bare TiN(100), inhibitor layer of pentanenitrile (bound by BuCN → C5H8N* + ½ H2), 1.78 nm² cell, 0.6 molecules per nm² / r2SCAN+rVV10 / mean interatomic distance of the C-Ti bonds to the surface 2.41 Å / mean interatomic distance of the N-Ti bonds to the surface 2.23 Å / mean Bader charge summed over the atoms of a molecule's largest adsorbed fragment -0.72 e / supercell dipole moment change from the uninhibited surface, positive when the positive end points to the vacuum -0.18 e Å